otherwise H-terminated Si(001)-(2×1), reaction SnH2* → Sn* + H2(g) (elimination from an adsorbed fragment; the group's H leaves with one of its own H atoms) bridging the two atoms of one dimer (Si and Si), 2.36 nm² surface cell / r2SCAN+rVV10 (remark: not checked against measurements) / reaction energy ΔEr to the isolated products: 0.34 eV
SiHBr3* → SiBr3* + H* elementary reaction on Si-terminated ZrSi2 ((021) facet, axes c < a < b) / rev-vdW-DF2 (remark: not checked against measurements) / reaction energy with each species adsorbed separately: -1.35 eV
the reaction SiHF3* → SiF3* + H* on Co/Si-terminated CoSi2(110) / optB88-vdW//rev-vdW-DF2 (remark: not checked against measurements) / reaction energy with each species adsorbed separately: -0.65 eV
SiHBr3* → SiBr3* + H* on the Si-terminated Mo5Si3(110) surface / r2SCAN+rVV10//rev-vdW-DF2 (remark: not checked against measurements) / reaction energy with each species adsorbed separately: -1.22 eV